Computed values

hydrogen-covered InN(000-1), reaction CH3(g) + H* → CH4(g) (abstraction by a radical) at a surface N atom, H coverage of 3/4 monolayer, surface supercell of 1.30 nm² / rev-vdW-DF2//r2SCAN+rVV10 (remark: r2SCAN+rVV10 missed its lab check on barriers) / surface reaction barrier from the adsorbed reactant, E_act 0.29 eV / energy of the transition state above the separated reactants 0.08 eV / E_a,rev (from adsorbed products) 0.35 eV
(2×1) Si0.5Ge0.5(100) with one fluorine atom chemisorbed on each atom of the surface dimers, etch step (*GeF)(*Si)2SiF + HF(g) → (*Si)2SiF2 + *GeHF (HF breaking the Si-Ge dimer bond), Si site with initial bond lengths Si–F 1.60 Å, Si–Si 2.35 and 2.36 Å, Si–Ge 2.47 Å, cleavage of the 2.47 Å bond, 1.22 nm² surface cell / HSE06-D3(BJ)//r2SCAN+rVV10 (remark: r2SCAN+rVV10 missed its lab check on barriers; one random arrangement of the alloy) / E(TS) − E(adsorbed reactants) 1.47 eV
fluorinated w-ZnO(10-10) (11.9 F/nm²), ligand transfer F* + TiBr4 → Br* + TiFBr3, which hands Br to a top Zn atom (originally bonded to 4 F and 1 O), 1.34 nm² surface cell / RPBE//r2SCAN+rVV10 (remark: r2SCAN+rVV10 missed its lab check on barriers; a higher saddle may lie on the way; a ligand has nearly transferred in the adsorbed state; a lower path may exist; the barrier may be largely the molecule's release from another site; the surface is metastable, as it has a lower form) / forward activation barrier starting from the adsorbed reactant -0.69 eV / effective activation energy E_a,eff (largest uphill climb from any state to a later one, desorption included) 1.28 eV
hydroxylated anatase TiO2(001), with 4.7 terminal OH per nm², reaction O-TiF3* + H2O → O-TiF2(OH)* + HF (co-reactant's ligand exchange; following O-H* + TiF4 → O-TiF3* + HF; the grafted Ti is bonded to one O and one OH of the surface), 1.28 nm² cell / RPBE//r2SCAN+rVV10 (remark: r2SCAN+rVV10 missed its lab check on barriers) / surface reaction barrier from the adsorbed reactant, E_act 0.75 eV / energy of the transition state above the separated reactants 0.60 eV / E_a,rev (from adsorbed products) 0.27 eV / maximum uphill energy along the full pathway through desorption, from any state to any later one 0.75 eV
a-HfSiO4, reaction Si-O + CH3OH → Si-OCH3 + H-O of one molecule with one Si-O bond, single reaction site chosen for low E_product, 1.59 Å bond, first shell of attacked Si: 4 O, of leaving O: 1 Si and 1 Hf, θ(Si–O–Hf) = 103° / r2SCAN on r2SCAN+rVV10 geometries (remark: barely checked against measurements; a learned potential made the glass; other bonds change too; probably about 0.2 eV too low, to judge by coupled cluster on molecules; the search is unsure in glasses with a metal; includes the molecule's move from another atom, where it may react more easily; leaves out any barrier to the bond's final parting) / E_TS − E(lowest state of the molecule beside the bond) 0.58 eV
HfF4(100) slab, ligand transfer F* + Ti(NMe2)4 → NMe2* + TiF(NMe2)3, which hands NMe2 to a top Hf atom (originally bonded to 6 F), 1.52 nm² surface cell / RPBE//r2SCAN+rVV10 (remark: r2SCAN+rVV10 missed its lab check on barriers; a higher saddle may lie on the way; a lower path may exist) / forward activation barrier starting from the adsorbed reactant 0.07 eV / ΔE_TS (relative to the separated reactants) 0.56 eV / reverse activation barrier relative to the adsorbed products 0.20 eV
Cl/Si(100)-(2×1) with Cl-Si-Si-Cl dimers, etch step (*Si)2(*SiCl)SiCl + HCl(g) → (*Si)2SiCl2 + *SiHCl (HCl breaking the Si-Si dimer bond; doped with As; As in place of a subsurface Si, two bonds from the site), 1.18 nm² surface cell / rev-vdW-DF2//r2SCAN+rVV10 (remark: r2SCAN+rVV10 missed its lab check on barriers; a lower path may exist; a state is metallic, and so sensitive to the k-mesh; for very heavy doping, and the dopant's effect is uncertain by about 0.1 eV) / E(TS) − E(adsorbed reactants) 1.56 eV / ΔE_TS vs. isolated reactants 1.41 eV / reverse barrier height 1.42 eV / overall E_a (max. rise from any state to a later state) 1.56 eV
a-Si2N2O, reaction Si-O + CH3OH → Si-OCH3 + H-O of one molecule with one Si-O bond, avg. over 3 typical bond sites / PBE0-D3(BJ) on r2SCAN+rVV10 geometries (remark: barely checked against measurements; a learned potential made the glass; probably about 0.2 eV too low, to judge by coupled cluster on molecules; at some sites the attacked bond doesn't fully break; at some sites a higher saddle may lie on the way; at some sites it includes the molecule's move from another atom, where it may react more easily) / E_TS − E(lowest state of the molecule beside the bond) 2.29 eV
α-cristobalite SiO2(101) with single silanols (one OH per surface Si) at 4.9 per nm², reaction O-H* + O-ZrCl3* → (O)2ZrCl2* + HCl (later ligand exchange; following O-H* + ZrCl4 → O-ZrCl3* + HCl; the grafted Zr is bonded to one O and one OH of the surface), 1.63 nm² surface cell / HSE06-D3(BJ)//r2SCAN+rVV10 (remark: r2SCAN+rVV10 missed its lab check on barriers) / activation energy barrier (E_a) 0.70 eV / E_a,rev (from adsorbed products) 0.16 eV / maximum uphill energy along the full pathway through desorption, from any state to any later one 0.75 eV
Ge(111) with a monolayer of H (one on each outermost Ge atom), etch step (*Ge)2GeCl2 + HCl(g) → (*Ge)GeCl3 + *GeH (HCl breaking the Ge-Ge back bond; once the site has reacted with 1 HCl), 1.25 nm² surface cell / RPBE//r2SCAN+rVV10 (remark: r2SCAN+rVV10 missed its lab check on barriers) / E(TS) − E(adsorbed reactants) 1.91 eV / ΔE_TS vs. isolated reactants 1.90 eV / reverse barrier height 1.57 eV
diamond(100)-(2×1), with one H on each dimer atom, etch step (*C)2(*CH)CH + CF3(g) → (*C)2(*CH)C• + CHF3(g) (CF3• taking H), 1.01 nm² cell / HSE06-D3(BJ)//r2SCAN+rVV10 with a CCSD(T) cluster correction (remark: this method missed its lab check on barriers; semilocal DFT tends to lower or remove radicals' barriers) / E(TS) − E(adsorbed reactants) 0.45 eV / ΔE_TS vs. isolated reactants 0.33 eV / E_a,rev (from adsorbed products) 0.65 eV / largest forward energy span between any two states of the reaction profile, including desorption 0.45 eV
(0001)-oriented beta-Si3N4 with surface concentrations of 6.0 NH2/nm2 and 6.0 NH/nm2, reaction N-SiHCl2* + NH2 → N-SiCl2* + NH3 (hydrogen abstraction by a radical; following N-H* + SiHCl3 → N-SiHCl2* + HCl; the grafted Si is bonded to one NH of the surface), 1.50 nm² supercell / r2SCAN+rVV10 (remark: not checked against measurements) / E(TS) − E(adsorbed reactants) 0.08 eV / ΔE_TS (vs. separated reactants) -0.15 eV / activation barrier for the reverse reaction, starting from the adsorbed products 0.92 eV / maximum rise in energy from any state to a later one on the full reaction and desorption profile 0.25 eV
F-covered monoclinic ZrO2(-111), 18.0 F atoms/nm², ligand transfer F* + B(CH3)3 → CH3* + BF(CH3)2, which hands CH3 to a top Zr atom (originally bonded to 5 F and 3 O), 1.33 nm² surface cell / r2SCAN+rVV10 (remark: this method missed its lab check on barriers; the starting site has a lower form; the surface is metastable, as it has a lower form) / forward activation barrier starting from the adsorbed reactant 1.25 eV / ΔE_TS (relative to the separated reactants) 0.85 eV / reverse activation barrier relative to the adsorbed products 0.33 eV / effective activation energy E_a,eff (largest uphill climb from any state to a later one, desorption included) 1.25 eV
pristine monoclinic HfO2(-111), etch step Cl2(g) → Cl (on 1 Hf and 1 O) + Cl (on 1 Hf), with the surface's Hf-O parted (Cl2 breaking its Cl-Cl bond), 1.31 nm² surface cell / rev-vdW-DF2//r2SCAN+rVV10 (remark: not checked against measurements; a higher saddle may lie on the way; the saddle covers only a later part of the step) / forward activation barrier starting from the adsorbed reactant 0.32 eV / ΔE_TS (relative to the separated reactants) -0.34 eV
LaF3(0001), ligand transfer F* + Zn(acac)2 → acac* + ZnF(acac), which hands acac to a top La atom (originally bonded to 9 F), 1.33 nm² cell / ωB97M-V//r2SCAN+rVV10 (remark: r2SCAN+rVV10 missed its lab check on barriers; a higher saddle may lie on the way; a lower path may exist) / forward activation barrier starting from the adsorbed reactant 1.04 eV / ΔE_TS (relative to the separated reactants) -1.06 eV / reverse activation barrier relative to the adsorbed products 0.30 eV / effective activation energy E_a,eff (largest uphill climb from any state to a later one, desorption included) 2.70 eV
bare TiN(100) facet, reaction H2S → SH* + H* (dissociative adsorption), 1.16 nm² surface cell / RPBE//r2SCAN+rVV10 (remark: r2SCAN+rVV10 missed its lab check on barriers; its electronic state is in doubt) / surface reaction barrier from the adsorbed reactant, E_act 0.22 eV / energy of the transition state above the separated reactants 0.19 eV / activation energy of the reverse reaction 0.33 eV
otherwise clean InP(110), reaction AsH2C(CH3)3(g) + Cl* → AsHC(CH3)3* + HCl(g) (exchange with a surface group; the molecule's H atom bonds to the surface group's Cl atom, and the rest of the molecule stays on the surface) at a surface In atom, a neighbouring P bears H, 1.47 nm² cell / ωB97M-V//r2SCAN+rVV10 (remark: not checked against measurements; no saddle was found) / surface reaction barrier from the adsorbed reactant, E_act 1.81 eV
otherwise hydrogen-covered GaN(0001) surface, reaction SiH2Cl2(g) + NH2* → NH(SiH2Cl)* + HCl(g) (exchange with a surface group; the molecule's Si atom gives one of its own H atoms to the leaving group, and takes the surface's) at a surface Ga atom, θ(H) = 3/4, H adsorbed on a neighbouring Ga atom, in-plane cell area 1.05 nm² / rev-vdW-DF2//r2SCAN+rVV10 (remark: not checked against measurements; a barrierless path may exist; a higher saddle may lie on the way; other bonds change too; the products lie above the transition state; the saddle covers only a later part of the step; the surface rearranged as it relaxed) / E_act, measured from the start of the reaction coordinate 1.56 eV / energy of the transition state above the separated reactants -0.35 eV
a-SnO2, reaction Sn-O + CH3OH → Sn-OCH3 + H-O of one molecule with one Sn-O bond, one site chosen for a low-lying TS, d(Sn–O) = 1.92 Å, ∠Sn–O–Sn = 140°, 6 O on the attacked Sn, 2 Sn on the leaving O / PBE0-D3(BJ) on r2SCAN+rVV10 geometries (remark: barely checked against measurements; a learned potential made the glass; other bonds change too; probably about 0.2 eV too low, to judge by coupled cluster on molecules; the search is unsure in glasses with a metal; includes the molecule's move from another atom, where it may react more easily; the attacked bond doesn't fully break) / E_TS − E(lowest state of the molecule beside the bond) 0.77 eV
bare InAs(110), reaction H2O → OH* + H* (dissociative adsorption), 1.57 nm² cell / RPBE//r2SCAN+rVV10 (remark: r2SCAN+rVV10 missed its lab check on barriers) / surface reaction barrier from the adsorbed reactant, E_act 1.48 eV / energy of the transition state above the separated reactants 1.09 eV / activation energy of the reverse reaction 0.42 eV
clean GaAs(110), reaction AsH3(g) → AsH2* + H* (dissociative adsorption; AsH2 goes to the In atom and H to the As atom) at two bonded surface atoms (bare In and bare As), 1.35 nm² cell / ωB97M-V//r2SCAN+rVV10 (remark: r2SCAN+rVV10 missed its lab check on barriers) / surface reaction barrier from the adsorbed reactant, E_act 1.60 eV / energy of the transition state above the separated reactants 0.93 eV / activation energy of the reverse reaction 1.65 eV
Cu(111) surface, no adsorbates or surface termination groups, reaction NMe2* + H* → HNMe2 (ligand's removal by adsorbed hydrogen; following HNMe2 → NMe2* + H*), 0.88 nm² surface cell / r2SCAN+rVV10 (remark: not checked against measurements) / E_act, measured from the start of the reaction coordinate 1.05 eV / E_a,rev (from adsorbed products) 1.63 eV
clean GaAs(001)(2×4)-β2, reaction Zn(C2H5)2(g) → ZnC2H5* + C2H5* (dissociative adsorption) at the two atoms of one dimer (bare As and bare As), dimer of the uppermost layer, lateral cell area of 2.55 nm² / HSE06-D3(BJ)//r2SCAN+rVV10 (remark: r2SCAN+rVV10 missed its lab check on barriers) / surface reaction barrier from the adsorbed reactant, E_act 1.28 eV / energy of the transition state above the separated reactants 0.45 eV / activation energy of the reverse reaction 2.01 eV / energetic span of the reaction path (largest rise from any state to a later one) 1.28 eV
hydrogen-passivated (2×1) reconstruction of the germanium (001) surface, outside the reaction site, reaction F* + H* → HF(g) (recombinative desorption) at facing atoms of two dimer rows (Ge-F and Sn-H), 2.56 nm² surface cell / HSE06-D3(BJ)//r2SCAN+rVV10 (remark: r2SCAN+rVV10 missed its lab check on barriers; a state with two lone dangling bonds may have a lower, spin-polarized form) / activation energy barrier (E_a) 1.92 eV / E_a,rev (from adsorbed products) 0.61 eV / maximum uphill energy along the full pathway through desorption, from any state to any later one 1.92 eV